At the r²SCAN0 level, FeBiBa₂S₅ in Pnma shows a Debye temperature θ_D of 225 K.